MoO2I2* → MoO2I* + I* on Mo(321) precovered with 5.4 Al/nm², surface cell area 1.11 nm² by rev-vdW-DF2 (remark: this method missed its lab check on clean surfaces' barriers; it may split as it lands) → transition-state energy relative to the adsorbed reactant 0.25 eV
adsorbed H atom on I-precovered Ru(0001), I precoverage 4.9 × 10¹⁴ cm⁻², surface cell area 1.02 nm² by rev-vdW-DF2 → minimum bond length from adsorbed-species hydrogen to surface ruthenium 1.81 angstrom
Na+Ga co-substituted rocksalt ZnO (cation-site fractions: 8.33% Na, 8.33% Ga), unstressed, disorder represented by a single Zn40Na4Ga4O48 quasirandom cell by r2SCAN+rVV10 (remark: not checked against measurements) → a lattice parameter 4.265 angstrom
Pb2ZrTiO6 (R3m, No. 160), Ir_Ti, atoms exchanged with reservoirs of the pure elements by r2SCAN with HSE06 band edges (remark: not checked against measurements) → defect formation energy at mid-gap 7.98 eV, most stable charge state with the Fermi level at midgap -1 e
SiHI2 adsorbed on Si-terminated NiSi2(111) precovered with 1.7 PF3 per nm², 1.15 nm² cell by r2SCAN+rVV10//rev-vdW-DF2 (remark: the same calculation in rev-vdW-DF2 missed its lab check on clean surfaces; an adsorbed state may be short-lived) → formation energy referenced to gas-phase HI, SiH4 and H2 -2.75 eV, adsorption energy penalty vs. the clean surface (positive = weaker binding) -0.15 eV
AsGaIn≡As• near Al2O3 on As-terminated In0.5Ga0.5As(001), 1.4 Å into the In0.5Ga0.5As from interface 2, the lower As-terminated (001) face of In0.5Ga0.5As against Al2O3, total charge 0, reaction: As-H + HF → As-F + H2 by r2SCAN (remark: one path at one site in one model; not checked against measurements) → reaction energy referenced to isolated reactants, with the products fully separated 0.21 eV
HfH(NH2)* dissociation into HfH* and NH2* on the Hf/N-terminated HfN(100) surface by rev-vdW-DF2 (remark: this method missed its lab check) → transition-state energy relative to the adsorbed reactant 1.34 eV
Pd2Si (P-62m, No. 189), Bi dissolved, rich limits from the elemental reference phases or the onset of spontaneous vacancy formation, neglecting secondary compound phases by PBEsol on r2SCAN geometries (remark: the same calculation in r2SCAN missed its lab check; this route is in doubt) → Q (V_Pd mechanism, equilibrium, Pd-rich, from the most stable site) 5.49 eV, activation energy for Pd-vacancy-mediated diffusion at equilibrium under Si-rich conditions, referenced to the most stable site 1.46 eV
one O adatom on adsorbate-free wurtzite ZnO(10-10) by rev-vdW-DF2 (remark: not checked against measurements) → adatom adsorption energy E_ads (gas-phase atom as zero, negative if bound) -2.143 eV
monoclinic ZrO2, Al_Zr–Ta_Zr pair, charge -1, spin 1/2, about C1 symmetry, nucleus: Zr with 7 O at 2.06 to 2.34 Å, 3.24 Å from the atom with the most spin by PBEsol on HSE06 geometries (remark: hardly checked against measurements for such a metal; the isotropic part is numerically unsure by about 3 MHz; the isotropic part lacks core polarization) → ⁹¹Zr Fermi contact term A_iso 13.7 MHz
Zn_i point defect near the interface of a-Al2O3 on a-InGaZn4O7, 0.7 Å into the amorphous Al2O3 from interface 1, bonded to 4 O at charge +2 by r2SCAN (remark: one site in one model; shallow levels aren't counted; includes a wider rearrangement of the stack) → q for E_VBM ≤ E_F ≤ E_CBM in a-InGaZn4O7 2 e
hexagonal La2O3, Hf_La–Hf_La pair, charge +1, spin 1/2, about C1 symmetry, nucleus: La with 7 O at 2.39 to 2.63 Å, 4.01 Å from the atom with the most spin by DD-PBE0 on HSE06 geometries (remark: this charge is never the stable one) → Voronoi spin population of the atom 0.005 electrons
Ta(NMe2)5 adsorbed on bare GaAs(110), molecular adsorbate, areal density 0.74 nm⁻² by RPBE-D3//r2SCAN+rVV10 (remark: the same calculation in r2SCAN+rVV10 missed its lab check) → E_ads (negative for stable adsorption) -0.91 eV
zinc-blende SiC, Ca_C, charge state +2, off-center Ca, free-carrier scattering neglected by PBEsol (partly with r2SCAN force constants) + T-matrix and Boltzmann transport (remark: the same calculation in r2SCAN missed its lab check on dopants that give free carriers; the defect's scattering is probably a little low; may not be converged in the phonon mesh; from a small supercell, whose images affect the defect strongly) → k_L (300 K, defect conc. 1e17 cm⁻³) 479 W m⁻¹ K⁻¹, phononic thermal conductivity at 300 K with 1 × 10¹⁸ defects per cubic centimeter 454 W m⁻¹ K⁻¹, κ_L at 300 K with 1 × 10¹⁹ defects/cm³ 342 W m⁻¹ K⁻¹, lattice thermal conductivity at 300 K for a defect concentration of 1 × 10²⁰ cm⁻³ 168 W m⁻¹ K⁻¹
amorphous In-Zn oxide (In:Zn = 1:5), In atom (bonded to 4 O and 1 H; to 4 O without the defect; 1.90 Å from the defect) at interstitial H (charge -1; as H on metal; nearest metals Zn at 1.7 Å, In at 1.9 Å, In at 2.8 Å, Zn at 2.8 Å and Zn at 2.9 Å) by r2SCAN (remark: such values missed their lab check, which had only other elements; a learned potential made the glass; usually not the lowest form at this charge) → ¹¹⁵In nuclear quadrupole coupling constant (C_Q) 173 MHz, asymmetry parameter of the nuclear quadrupole interaction 0.31
c-Si, Te_Si–C_i pair, lowest-energy configuration for each charge state by DD-r2SCAN → min eig(P_ij), elastic dipole tensor, q = +2, E_F − E_VBM = 0 (positive for expansion) 3.8 eV, second-largest principal value of the elastic dipole tensor P_ij at q = +2 with the Fermi level at the valence band edge (positive sign for expansion) 11.2 eV, largest elastic dipole eigenvalue at charge +2, Fermi energy at the valence-band maximum (positive if the lattice expands) 21.0 eV
shorted metal-ferroelectric-metal structure of Pca2_1 Hf0.5Zr0.5O2(001) with Rh(110) as top and bottom electrodes, 8 cation planes in the ordered alloy film, lattice mismatch taken up by straining the fcc rhodium, sharp-interface monodomain model, polarization relative to the cubic fluorite parent by PBEsol with a finer k-mesh on r2SCAN+rVV10 geometries (remark: the same calculation in r2SCAN+rVV10 missed its lab check; includes any change in the interface's bonding) → change in electron barrier height on polarisation reversal (pointing away from the electrode minus towards it) -0.40 eV
first intermediate in the aqueous oxidation of the Si-B bond of SiH2(OH)-BH3⁻ (a cluster model of boron-doped silicon) by H2SO5, 3 further explicit waters, etchant at 1 mol/L, its parts already together, multistep oxidation; at this point: with the bond whole by ωB97M-V/SMD//B3LYP-D4 → Si-B Wiberg bond order (bond to the leaving group) 0.37, partial charge on the central Si from IAO population analysis 1.24 e, leaving B atom charge (IAO) -0.36 e
OH-covered monoclinic HfO2(-111) (2.3 terminal OH nm⁻², 2.3 bridging OH nm⁻²), band of the bend of OH bonded to two Hf (the 2nd highest in wavenumber of 3 such; one mode per cell) at the reacting site after the step O-H* + HfBr4 → O-HfBr3* + HBr, cell area 1.3 nm² by rev-vdW-DF2 (remark: such values missed their lab check in r2SCAN+rVV10; the product may have lower forms) → harmonic frequency ω 933 1/cm
a single Ti adatom on Ag(100) by transition-state theory on PBEsol with r2SCAN+rVV10's prefactor (remark: the same calculation in r2SCAN+rVV10 missed its lab check on barriers) → surface-diffusion hop rate per path, lowest-barrier direction, 25 °C 11 s⁻¹, surface-diffusion hop rate per path, lowest-barrier direction, 100 °C 2400 s⁻¹, surface-diffusion hop rate per path, lowest-barrier direction, 250 °C 1.1e+06 s⁻¹, surface-diffusion hop rate per path, lowest-barrier direction, 400 °C 3.4e+07 s⁻¹
clean ZrN(100) slab, removal of one surface atom as Zr(g), 0.84 nm² surface cell by RPBE//r2SCAN+rVV10 (remark: not checked against measurements; an upper bound) → E_removal (easiest site found, any ligands from the surface) 8.31 eV
wurtzite GaN (P63mc), Mn on Ga's site next to Si on Ga's site, charge 0, Cs symmetry, local vibrational mode: the 4th highest of 8, mainly a stretch of N-Si by r2SCAN (remark: may lie within the host's longitudinal optical band) → mode kinetic energy fraction on N at 1.79 Å from the defect's Si 0.51, mode kinetic energy fraction on the defect Si 0.15
a-InGaZnO4 (cooling rate 3 K/ps), H atom (neighbours Ga at 1.70 Å (which has 3 O), Zn at 1.79 Å (3 O), In at 2.41 Å (5 O); nearest O at 2.76 and 2.84 Å) at an O vacancy holding one H (charge +1; as H on metal; the missing O was bonded to 1 In, 1 Ga and 1 Zn; nearest metals Ga at 1.9 Å, Zn at 1.9 Å, In at 2.2 Å, Ga at 3.5 Å and Ga at 3.5 Å) by HSE06 on r2SCAN geometries (remark: such values missed their lab check, which had only other elements; a learned potential made the glass) → ²H NMR quadrupolar coupling parameter C_Q 0.059 MHz, asymmetry parameter of the nuclear quadrupole interaction 0.59
amorphous In-Ga oxide (In:Ga = 1:2), O atom (bonded to 2 In and 1 Ga; 3.69 Å from the defect) at interstitial H (charge -1; as a hydroxyl; nearest metals Ga at 2.3 Å, Ga at 2.5 Å, Ga at 2.5 Å, Ga at 2.6 Å and In at 3.0 Å) by r2SCAN (remark: such values missed their lab check; a learned potential made the glass; metals trap two of the electrons, and in HSE06 such forms are almost never as stable as charge +1; includes a lasting rearrangement of the glass) → nuclear quadrupole coupling constant C_Q of ¹⁷O 5.13 MHz, asymmetry parameter of the nuclear quadrupole interaction 0.25